[r2SCAN + SOC] Mn2PS6 (P-31m): m_orb(Mn) for M ∥ c = 0.010 Bohr magnetons, μ_orb of Mn (spins ∥ [1 −1 0]) = 0.008 Bohr magnetons
[r2SCAN + SOC] C8H22MnSi2 (P-1): orbital moment of Mn with magnetisation in the [−0.10 0.18 1] direction = 0.003 Bohr magnetons, orbital moment of Mn with magnetisation in the [0.09 1 0.13] direction = 0.003 Bohr magnetons